Calculated properties

r2SCAN+rVV10 predicts that the (100) face of Co2PtNi (space group I4/mmm) (film thickness 5.4 Å) (remark: doubtful: it includes the strain energy of another functional's geometry) has a surface energy of 2.66 J/m2.
DFT (r2SCAN) predicts that the (110) surface of CdHg2Te3 (space group F222) (6.0 Å film) has a surface energy of -0.19 J/m2.
PET-OMAD-S (machine-learned potential) predicts that the (110) face of ZrPtPdIn (space group F-43m) (film thickness 4.6 Å) has a surface energy of 1.29 J/m2.
DFT (PBEsol) gives the (110) face of rutile molybdenum dioxide (film thickness 6.9 Å) a surface energy of 1.29 J/m2.